DFT results

| Crystal | Symmetry | Theory | Volume [Å³ per atom] |
|---|---|---|---|
| FePtBi$_{6}$ | C2/m, no. 12 | PBEsol | 28 |